DFT results

At the PET-OMAD-S (machine-learned potential) level, a neutral C interstitial in YSc3B8 (P6/mmm) (24-atom cell, from the pure elements) shows a ΔEf of 2.59 eV.
According to RPBE, Pb2Si3CGe4 (Cm) (remark: doubtful: it includes the strain energy of another functional's geometry) has an E_form of 0.35 eV per atom.
At the LDA level, NiW (P4/mmm) (remark: doubtful: it includes the strain energy of another functional's geometry) shows an E_form of 0.05 eV per atom.
At the r2SCANh level, the point defect H_i^{0} in 3R graphite (C) (biaxially strained by -0.75% in the (0001) plane, cell of 32 atoms) (remark: doubtful: the moment doesn't fit the electron count, so bands are partly filled on this k-mesh) shows a calculated energy gap between occupied and unoccupied states of 0.000 eV, a net spin magnetisation per cell of 0.750 μB and a maximum local spin moment of 0.098 μB.
At the PET-OMat-S (machine-learned potential) level, Ga5AlIn2As8 (Cm) shows an E_form of -0.31 eV per atom.
At the PBEsol level, the point defect O_i^{0} in TiHf4N5 (I4/mmm) (50-atom simulation cell, with respect to the elemental phases) shows a ΔEf of -0.25 eV.
According to r2SCAN+rVV10, Mo3ZrSe3Te5 (Pm) has a calculated electronic band gap of 0.00 eV.
At the PBE level, PtLi2Sb (110) (F-43m) (4.5 Å thick) shows a mean density of states in a window of roughly ±0.2 eV centred on EF of 0.414 states/eV per atom.
According to AM05, VHf3O8 (C2/m) has a net spin moment of 0.08 μ_B/atom.
At the PET-OMAD-S (machine-learned potential) level, the point defect Pd_Au^{0} in AuPd (R-3m) (Pd-rich limit, 32-atom supercell) shows a ΔEf of -0.08 eV.
According to r²SCAN, Ga2InAs2Sb (11-20) (P3m1) (8.5 Å thick) (remark: doubtful: the k-points may have missed a band edge, or a crossing of bands) has a calculated electronic band gap of 1.18 eV.
At the PBEsol level, AlIn4P5 (R3m) shows an a-axis lattice constant of 4.098 Å and a c of 50.22 Å.
According to PBE+D3(BJ), 2H-AlN (10-10) (10.8 Å thick) has a VBM depth below vacuum of 5.65 eV. Measurements on AlN (P63mc) find an ionisation energy of 9.5 eV (air-exposed epitaxial film, unchanged after sputter and anneal, synchrotron ARUPS).
According to PBEsol, RuWO4 (010) (Cmmm) (10.3 Å thick) has a surface energy σ of 1.22 J/m².
At the PBE level, Mg2PCl (11-20) (P3m1) (7.9 Å thick) shows a VBM depth below vacuum of 4.99 eV.
At the GFN1-xTB (tight binding) level, the point defect W_i^{0} in W (Im-3m) (32-atom simulation cell, with respect to the elemental phases) shows a ΔEf of 12.87 eV.
According to MACE-MPA-0 (machine-learned potential), Rb substituting for K in KNbO3 (P4mm) (1 in 8) has a substitution energy E_sub of 0.41 eV.
At the HSE06@PBE level, ZrHfAg4Ba2O8 (P-1) shows a calculated electronic band gap of 3.33 eV.
According to RPBE, Co6MgSi2Ge4 (P-6m2) (remark: doubtful: it includes the strain energy of another functional's geometry) has a mixing enthalpy with respect to P6/mmm MgCo6Ge6 and P6/mmm MgCo6Si6 of 0.501 meV atom⁻¹.
According to PBEsol, the point defect Bi_Te in a sheet of HfSeTe (1 out of 12) has a work function of 4.78 eV.
According to PBEsol, MgSiO3 (001) (C2/m) (11.0 Å thick) has an electron affinity (EA) of 3.45 eV.
According to PET-OMAD-S (machine-learned potential), the (11-20) surface of AlB2-type HfB2 (P6/mmm) (4.7 Å film) has a surface energy σ of 3.47 J/m².
According to PBEsol, a neutral Ni interstitial in Ti6Ni16Ge7 (Fm-3m) (29-atom cell) has a largest displacement magnitude among host-lattice atoms of 0.494 Å.
At the SevenNet-l3i5 (machine-learned potential) level, the point defect v_Mg^{0} in α-MgCl2 ((0001) biaxial strain ε = +2%, 36-atom cell, Cl-rich limit) (remark: doubtful: it includes the strain energy of another functional's geometry) shows a ΔEf of 1.38 eV.